Crystal; Space group; Case; Theory; Remark; Surface energy [J/m2]
(102)-oriented Al4CoSr surface; Pmma; without spin polarization; DFT (r2SCAN); -; 1.2
BiInS3; P21/m; (20-1) surface; r2SCAN+rVV10; -; 0.5
(0001)-oriented MgO6PdU surface; P312; -; DFT (r2SCAN); -; 0.6
(11-22)-oriented germanium ditelluride surface; P-3m1; -; r2SCAN+rVV10; perhaps lowered by a distortion; 0.3
(0001)-oriented Al7O12Sc surface; R3; -; DFT (r2SCAN); -; 1.7
(311)-oriented calcium metatantalate surface; Pbcn; -; DFT (r2SCAN); -; 1.1
(10-11)-oriented cesium metaborate surface; R-3c; -; r2SCAN+rVV10; -; 0.3
(112)-oriented Ba2H6Rh surface; I4/mmm; -; DFT (r2SCAN); -; 0.5
(001)-oriented Al3Sr surface; Cmcm; -; DFT (r2SCAN); -; 0.9
HfSnO4; P2/c; (11-1) surface; DFT (r2SCAN); -; 1.5
(11-1)-oriented ordered Sn0.1Si0.9 surface; C2/m; -; DFT (r2SCAN); -; 1.4
(10-3)-oriented titanium tritelluride surface; P21/m; -; r2SCAN+D4; perhaps lowered by a distortion; 0.2